{"compound": "HfNbO4", "space_group": "R-3m", "method": "GGA-PBE", "lattice constant a [Å]": 3.552, "cell length c [Å]": 17.57, "theoretical density [g/cm³]": 8.703, "average nearest-neighbor distance ⟨d_NN⟩ [Å]": 2.177}
{"compound": "GeBiScTe4", "system": "sheet", "method": "r²SCAN", "remark": "doubtful", "ionization energy [eV]": 6.02}
{"compound": "NbIr3", "space_group": "Pm-3m", "method": "r²SCAN", "softest optical mode frequency at q = 0 (negative if unstable) [1/cm]": 135.4}
{"compound": "Ca2BrI3", "space_group": "P3m1", "method": "PBE+D3(BJ)", "directionally averaged hole effective mass (harmonic mean) [mₑ]": 0.762, "Hill shear modulus [GPa]": 7.79, "Young's modulus E in the Hill approximation [GPa]": 19.81, "c11 [GPa]": 32.24, "c12 [GPa]": 10.05}